DFT results

crystal	case	functional	remark	result
free-standing (111) slab of monoclinic (P21/c) Hf0.5Zr0.5O2 with 5 cation layers	clean slab, Hf planes alternating with Zr planes, in-plane lattice optimized, areas referred to the as-cut slab	LDA on r2SCAN+rVV10 geometries	not checked against measurements	surface energy (mean of both faces) 1.47 J/m2; energy relative to the bulk monoclinic (P21/c) phase 450.8 meV per cation; magnitude of the difference between its faces' vacuum levels 0.01 eV
free-standing (211) slab of antipolar orthorhombic (Pbca) HfO2 with 5 cation layers	planes indexed in a 10.0 × 5.2 × 5.0 Å lattice, strained by -1.5% along both in-plane axes, bare surfaces	r2SCAN+rVV10	not checked against measurements	surface energy (mean of both faces, relative to the equally strained crystal) 1.56 J/m2; energy relative to the bulk monoclinic (P21/c) phase without strain 468.5 meV per cation; energy of the equally strained crystal that it was cut from relative to the bulk monoclinic (P21/c) phase without strain 45.7 meV per cation; magnitude of the difference between its faces' vacuum levels 0.00 eV
free-standing (010) slab of monoclinic (P21/c) ZrO2 with 6 cation layers	1×2 in-plane supercell, unpassivated	r2SCAN on r2SCAN+rVV10 geometries	not checked against measurements	surface energy (mean of both faces) 1.39 J/m2; energy relative to the bulk monoclinic (P21/c) phase 386.7 meV per cation; magnitude of the difference between its faces' vacuum levels 0.00 eV